Simulation summary

crystal & symmetry & theory & lattice parameter a [Å] & cell length b [Å] & c [Å] & ρ [g/cc] & average nearest-neighbor distance ⟨d$_{NN}$⟩ [Å] & Ga–neighbour distance averaged over the 6 closest atoms [Å] \\
\hline
GaAl2PAs2 & C2/m & GGA-PBEsol & 6.312 & 11.30 & 3.606 & 4.789 & 2.550 & 2.645 \\